Calculated properties

At the r²SCAN+rVV10 level, K2PuSbTe4 (P2/m) shows a sizes of spin moments (with spin-orbit coupling, Pu) of 4.77 μB and a net spin moment (with spin-orbit coupling) of 4.86 μB per formula unit.
At the r2SCAN meta-GGA level, Yb3B5O12 (Pmna) shows a sizes of spin moments (with spin-orbit coupling, Yb) of 0.85 μB and a net spin moment (with spin-orbit coupling) of 2.74 μB per formula unit.
At the r²SCAN+U level, Pu6VO12 (P-1) shows a sizes of spin moments (with spin-orbit coupling, V) of 1.60 μB and a net spin moment (with spin-orbit coupling) of 28.08 μB per formula unit.
According to r2SCAN meta-GGA, LuPu2O4 (Fd-3m) has a sizes of spin moments (with spin-orbit coupling, Pu) of 4.42 μB and a net spin moment (with spin-orbit coupling) of 10.70 μB per formula unit.
At the r²SCAN+U level, CsRb2NpF8 (I-4m2) shows a sizes of spin moments (with spin-orbit coupling, Np) of 1.69 μB and a net spin moment (with spin-orbit coupling) of 1.88 μB per formula unit.
At the r²SCAN+U level, BaLaMnSnO6 (Cm) shows a sizes of spin moments (with spin-orbit coupling, Mn) of 3.36 μB and a net spin moment (with spin-orbit coupling) of 4.00 μB per formula unit.
According to r²SCAN+U+rVV10, MnAl2I2Br6 (C2/m) has a sizes of spin moments (with spin-orbit coupling, Mn) of 4.56 μB.
At the r²SCAN+rVV10 level, Tl2Bi2USe6 (C2/m) shows a sizes of spin moments (with spin-orbit coupling, U) of 1.85 μB.
At the r²SCAN+U level, Sr2CoIrO6 (P-1) shows a sizes of spin moments (with spin-orbit coupling, Co) of 2.64 μB and a sizes of spin moments (with spin-orbit coupling, Ir) of 1.05 μB.
According to r2SCAN meta-GGA, Hf2MnNi3 (P63/mmc) has a sizes of spin moments (with spin-orbit coupling, Mn) of 3.15 μB and a sizes of spin moments (with spin-orbit coupling, Ni) of 0.32 μB.
According to r²SCAN+U, Rb2NpZrO6 (Fm-3m) has a sizes of spin moments (with spin-orbit coupling, Np) of 0.99 μB.
According to r2SCAN meta-GGA, Mn2CuSb3 (P-4m2) has a sizes of spin moments (with spin-orbit coupling, Mn) of 3.73 μB.
According to r²SCAN+rVV10, Cs4PuO5 (I4) has a sizes of spin moments (with spin-orbit coupling, Pu) of 1.65 μB.
According to r²SCAN+U, Rb2UCl6 (P21/c) has a sizes of spin moments (with spin-orbit coupling, U) of 1.77 μB and a net spin moment (with spin-orbit coupling) of 1.90 μB per formula unit.
According to r²SCAN+U, Na2LiUCl6 (R3) has a sizes of spin moments (with spin-orbit coupling, U) of 2.61 μB and a net spin moment (with spin-orbit coupling) of 2.90 μB per formula unit.
According to r2SCAN meta-GGA, La6PuO12 (R-3) has a sizes of spin moments (with spin-orbit coupling, Pu) of 1.90 μB and a net spin moment (with spin-orbit coupling) of 1.87 μB per formula unit.
According to r²SCAN+rVV10, Rb3U2NpSe6 (C2/m) has a sizes of spin moments (with spin-orbit coupling, U) of 2.52 μB and a sizes of spin moments (with spin-orbit coupling, Np) of 3.63 μB.
According to r2SCAN meta-GGA, Tl2MnHf2S6 (C2/m) has a sizes of spin moments (with spin-orbit coupling, Mn) of 4.35 μB.
According to r2SCAN meta-GGA, FeRhPd2Pt2 (Pmc21) has a sizes of spin moments (with spin-orbit coupling, Fe) of 3.50 μB, a sizes of spin moments (with spin-orbit coupling, Rh) of 0.53 μB, a sizes of spin moments (with spin-orbit coupling, Pd) of 0.22 μB, a sizes of spin moments (with spin-orbit coupling, Pt) of 0.26 μB and a net spin moment (with spin-orbit coupling) of 4.82 μB per formula unit.
At the r²SCAN+rVV10 level, ReBr4 (C2/m) shows a sizes of spin moments (with spin-orbit coupling, Re) of 1.01 μB.
At the r2SCAN meta-GGA level, PbCuHgO4 (Imma) shows a sizes of spin moments (with spin-orbit coupling, Cu) of 0.64 μB.
According to r²SCAN+rVV10, CsAgMnTe3 (P21/m) has a sizes of spin moments (with spin-orbit coupling, Mn) of 3.80 μB and a net spin moment (with spin-orbit coupling) of 3.19 μB per formula unit.
According to r2SCAN meta-GGA, Ba3Fe2Sn7 (Cmmm) has a sizes of spin moments (with spin-orbit coupling, Fe) of 2.89 μB.
At the r2SCAN meta-GGA level, LiPaU2S4 (P2/m) shows a sizes of spin moments (with spin-orbit coupling, U) of 2.16 μB.